{"formula": "Bi2SiO5", "sg": "Cmc21", "xc": "MACE-MPA-0 (machine-learned potential)", "formation energy [eV atom⁻¹]": -2.0}